{"compound": "GaInPAs", "space_group": "R3m", "method": "B3LYP", "calculated VBM–CBM gap [eV]": 1.1}